DFT results

Crystal; Space group; Case; Method; Remark; Substitution energy E_sub [eV]
Ba1 Cu1 Sr2; R3m, rhombohedral; Na_Sr (site 1 of 2), 1/14 substitution; WC; doubtful: it includes the strain energy of another functional's geometry; 0.39
As7 Br1 Cu1 P1 S7; P21/c, monoclinic; Cl_Br, 1/4 substitution; rVV10; -; -0.25
Cr2 Rh1; Fd-3m, cubic; Ni_Cr, 1/16 substitution; hybrid DFT (HSE06); -; -0.21
Mo1 Nb2 Ni1; P4/mmm, tetragonal; vanadium at the niobium position, 1/16 substitution; DFT (PBEsol); doubtful: the result may have an error that comes from the set-up or the analysis; -0.09
Cd1 Hg2 Mg1 Se4; I-42m, tetragonal; Ag_Cd, 1/4 substitution; hybrid DFT (HSE06); doubtful: it includes the strain energy of another functional's geometry; 2.19
Au3 Cu2 Zr3; P-62m, hexagonal; Nb_Zr, 1/9 substitution; hybrid DFT (HSE06); -; 1.16
1T'-tantalum(IV) telluride; -; I_Te (site 2 of 3), 1/18 substitution; optB88-vdW; doubtful: it includes the strain energy of another functional's geometry; -0.55
In1 La7; Fm-3m, cubic; Pb_In, 1/4 substitution; DFT (LDA); doubtful: it includes the strain energy of another functional's geometry; -0.26
Ag2 Al1; P2/m, monoclinic; Hg_Ag (next to 10 Ag and 2 Al), 1/16 substitution; r²SCAN+SOC; doubtful: it includes the strain energy of another functional's geometry; 0.30
C2 N3 Nb4 W1; P-6m2, hexagonal; Hf_W, 1/4 substitution; PET-MAD-S 1.6 (machine-learned potential); -; -3.28
RuB2; Pmmn; Sb substituting for Ru, 1 in 8; DFT (LDA); doubtful: it includes the strain energy of another functional's geometry; 6.60
ordered AlAs0.8Sb0.2; Cm, monoclinic; Ge_As (site 2 of 2), 1/12 substitution; DFT (LDA); doubtful: it includes the strain energy of another functional's geometry; 1.67